SrLaRu2Ge2 (P4mm), +6.75% shear strain between [100] and [001] by PBEsol+DMFT -> largest lasting moment of a d shell in the paramagnet 0.069 μB, largest instantaneous moment of a d shell 1.459 μB, mass enhancement of the quasiparticles 1.058
Ni9InSn2 (P4/mmm) by MS-PBEl -> calculated band gap 0.00 eV
trigonal Ga₈Bi₄As₃Sb (P3m1) by DFT (PBEsol) -> volume 27.8 Å³ per atom
trigonal Ta₂VSnSe₈ (P3m1) by HSE06 hybrid DFT -> net moment 0.09 μB per atom
Ag2MgSiO4 (I-4) by r2SCAN meta-GGA -> energy of formation -1.98 eV per atom
ZnBr3 (C2) by DFT (PBEsol) (remark: doubtful) -> mean electron mass 1.39 electron masses
Au5Sn (P2/m) by DFT (PBEsol) -> elastic Debye temperature 134.8 K
orthorhombic LuRu₂BP (Cmcm) by AM05 -> density of states within about 0.2 eV of the Fermi level 0.445 states/eV per atom